| Compound | Method | Result |
|---|---|---|
| β-Ag₂MoO₄(110) covered by cubic SiC₂N₄(110) | r2SCAN+rVV10 with HSE06 band edges | Ev(SiC₂N₄) - Ev(Ag₂MoO₄) -0.63 eV; Ec(SiC₂N₄) - Ec(Ag₂MoO₄) 1.43 eV |
| cubic BaF₂(111) with a cubic ThN(100) overlayer | r2SCAN+rVV10 | minimum distance across the interface d_min 2.51 Å; interface dipole Δ 1.05 eV |